At the HSE06 on r²SCAN geometries level, an O atom (bonded to 1 In and 2 Zn at 1.90 to 2.07 Å) in amorphous indium-zinc oxide (1:2 In:Zn) (sample 6, generated by quenching, no defect introduced) (remark: such values missed their lab check; a learned potential made the glass) shows a ¹⁷O QCC (C_Q) of 5.58 MHz.

At the PBE0-D3(BJ)//ωB97X-D3(BJ) level, the gas-phase dissociative electron attachment e⁻ + MgCpCl → MgCp + Cl⁻ (remark: not checked against measurements) shows a thermochemical threshold Eth(0 K) of 1.25 eV.

According to ωB97X-D3(BJ), the precursor complex in the gas-phase ligand metathesis of Sn(CH3)Cl with Al(CH3)3 giving Sn(CH3)2 and Al(CH3)2Cl (S = 0) has a d(Sn–Cl) for the bond broken by the reaction of 2.36 Å, a Mayer bond order of the reaction's scissile Sn–Cl bond of 0.94, a d(Al–C) for the bond broken by the reaction of 2.04 Å, a Mayer bond order of the reaction's scissile Al–C bond of 0.81, a tin–carbon distance for the bond that the reaction forms of 2.75 Å and a Mayer bond order of the new Sn–C bond made by the reaction of 0.29.

At the RPBE level, the Al_Cu substitutional defect at the Σ5(310)[001] STGB in fcc Cu (GB doped with 1 Al per 0.20 nm², tension along z (GB normal) at 0 K, εxx = εyy = 0, 40-site bicrystal, min. width 3.6 Å, inter-GB distance 12 Å, εzz referred to the undoped bicrystal length, σzz > 0 for tension) shows a normal stress σn (ε = 0%) of -0.5 GPa, a normal stress σn (ε = 3%) of 3.5 GPa, a normal stress σn (ε = 6%) of 7.0 GPa, a normal stress σn (ε = 9%) of 9.9 GPa, a normal stress σn (ε = 12%) of 12.1 GPa and a normal stress σn (ε = 15%) of 12.8 GPa.